Calculated properties

Calculations on strontium dihydride (Fm-3m, no. 225) (temperature: 300, carriers: holes, doping: 19) with AMSET in r2SCAN with spin-orbit coupling yield an AMSET-calculated hole mobility μh at 300 K of 1144 cm²/(V s), a Seebeck coefficient calculated with AMSET at 300 K and a hole concentration of 10¹⁹ cm⁻³ of 180 μV/K and a maximum p-type power factor at 300 K from AMSET of 9.5 μW/(cm K²).
Calculations on Ba1 Pt2 Ra1 (P-6m2, no. 187) with PBEsol yield an average volume per atom of 30.1 Å³ per atom.
With a learned potential, quasi-harmonic to first order, on a structure that the potential relaxed and DFT didn't, we obtain for In1 Mo3 Te3 (P6_3/m, no. 176) a mean linear thermal expansivity at 300 K calculated with a machine-learned force field (MLFF) of 21.5 ×10⁻⁶ K⁻¹, a mean Grüneisen constant at 300 K using a machine-learned force field of 1.54, a thermal pressure coefficient αK_T at 300 K (MLIP) of 2.46 MPa/K, an a-axis CTE at 300 K (MLIP) of 29.2 ×10⁻⁶ K⁻¹, a linear thermal expansion coefficient along the b axis at 300 K from a machine-learned potential of 29.2 ×10⁻⁶ K⁻¹ and an axial thermal expansivity (1/c)(dc/dT) at 300 K from an ML potential of 6.1 ×10⁻⁶ K⁻¹.
With linear response in r2SCAN, we obtain for Lu1 Rh2 Y1 (Fm-3m, no. 225) an EPC constant λ calculated with r2SCAN of 0.08.